First-principles data

The point defect Sc_Ca in tetragonal Al4 Ca1 (space group I4/mmm, no. 139) (1 in 9) was studied in BEEF-vdW, where its substitution energy equals 0.8 eV.
Within PBEsol, the monoclinic Ba6 F1 O5(010) surface (space group C2/m, no. 12) (17.4 Å film) is found to have a surface energy of 0.9 J/m2.